Q: What does r²SCAN give for Si_C–C_Si in 4H-SiC (4H polytype, charge 0, Cs symmetry)?
A: The interatomic distance d_C–C from the defect C, averaged over 3 adjacent C atoms is 1.661 Å, the length of the defect's Si-C bond is 1.846 Å and the net spin magnetic moment is 0 μ_B.